Computed values

An O atom (bonded to 2 In and 1 Ga; 2.67 Å from the defect) at interstitial H (charge -1; as a hydroxyl; nearest metals Zn at 2.6 Å, Zn at 2.7 Å, In at 2.7 Å, Ga at 3.1 Å and Ga at 3.3 Å) in non-crystalline InGaZnO4 was studied in HSE06 on r²SCAN geometries (remark: such values missed their lab check; a learned potential made the glass; metals trap two of the electrons, and in HSE06 such forms are almost never as stable as charge +1; includes a lasting rearrangement of the glass), where its quadrupole coupling C_Q of ¹⁷O equals 5.61 MHz. An O atom (bonded to 1 In, 1 Ga and 2 Zn at 1.89 to 2.17 Å) in a-In–Ga–Zn–O with cation ratio In:Ga:Zn = 1:1:4 (melt-quench model no. 3, without defects) was studied in DFT-r2SCAN (remark: such values missed their lab check; a learned potential made the glass), where its quadrupole coupling C_Q of ¹⁷O equals -2.87 MHz and its field-gradient asymmetry η equals 0.15.